When the (010) surface of scandium(III) telluride (Sc$_{2}$Te$_{3}$) [Immm] (8.7 Å thick film) is calculated with PET-OMAD-S+D3(BJ) (machine-learned potential), the surface energy is 0.69 J/m2.

We ran BEEF-vdW on the (100) surface of Mg$_{2}$LaZn$_{4}$ [I4/mmm] (10.4 Å thick film) and found that its calculated band gap is 0.00 eV.

We ran mBEEF on Co replacing Pt (site 4 of 4) in ScFe$_{2}$Pt$_{9}$ [P4/mmm] (dopant: Co, 11.1%) (remark: not the ground state) and found that its density of states within about 0.4 eV of the Fermi level is 0.593 states/eV per atom, its spin polarisation near the Fermi level is -9.10 %, its net spin moment of the cell is 10.89 μB and its largest spin moment on one atom is 3.563 μB.

We ran HSE on the (100) surface of LaAuGaAl$_{2}$ [Imm2] (8.6 Å thick film) (remark: doubtful: it includes the strain energy of another functional's geometry) and found that its surface energy is 1.24 J/m2.

We ran GGA-PBEsol on Te replacing S in La$_{8}$P$_{3}$NS$_{3}$ [R$\bar{3}$m] (substituted fraction x = 1/6) and found that its substitution energy is 1.73 eV.

When the (111) surface of Mn$_{8}$N [Fm$\bar{3}$m] (8.2 Å thick film) is calculated with PET-OMat-S (machine-learned potential), the surface energy is 2.59 J/m2.

We ran r²SCAN+rVV10 on the (10-10) surface of ZrCoC [P-62m] (10.3 Å film) and found that its surface energy is 2.62 J/m2.

We ran r²SCAN+D3(BJ) on a neutral Hf vacancy in HfSe5 [Cmcm] (36-atom cell) and found that its mean outward shift of the defect site's first shell of neighbours is -0.099 Å and its largest shift of a host atom is 0.942 Å.

We ran MS-PBEl on LaY3O6 [Cm] (remark: doubtful: it includes the strain energy of another functional's geometry) and found that its energy of mixing from La2O3 and Y2O3 in the P-3m1 structure is 15.72 meV/atom.

We ran r²SCAN on Pd2Ni3 [R-3m] and found that its lattice constant a is 2.630 Å, its lattice constant c is 31.35 Å, its density is 10.31 g/cm³, its mean distance to the nearest neighbour is 2.506 Å and its shortest distance between two atoms is 2.438 Å.

When a sheet of WMoS$_{2}$Te$_{2}$ is calculated with HSE (remark: doubtful), the ionization energy is 4.76 eV.

When the (10$\bar{1}$1) surface of HfMn$_{6}$Sn$_{6}$ [P6/mmm] (12.2 Å thick film) is calculated with GGA-PBEsol, the mean distance to the nearest neighbour is 2.647 Å, the distance between the film's outermost nuclei is 11.18 Å and the shortest distance between two atoms is 2.503 Å.

We ran r²SCAN on Br replacing S in Cu$_{3}$VS$_{3}$Se [R3m] (substituted fraction x = 1/12) and found that its net spin moment of the cell is 1 μB and its largest spin moment on one atom is 0.994 μB.

We ran revTPSS on a neutral Zn-on-Cd antisite defect (site 2 of 2) in ordered Cd$_{0.5}$Zn$_{0.5}$S [Pmm2] (24-atom simulation cell) and found that its calculated widest gap near the Fermi level is 1.540 eV and its calculated gap between filled and empty levels is 1.540 eV.

We ran r²SCAN+SOC on the (110) surface of CdSn4Te5 [I4] (7.0 Å film) and found that its ionization energy is 4.43 eV.

When YAuCuIn [F$\bar{4}$3m] is calculated with GGA-PBEsol, the density of states within about 0.2 eV of the Fermi level is 0.375 states/eV per atom, the mean Fermi velocity is 7.122 10⁵ m/s, the shear modulus (Hill average) is 29.20 GPa, the Young's modulus (Hill average) is 80.01 GPa, the elastic constant C11 is 127.9 GPa and the elastic constant C12 is 90.12 GPa.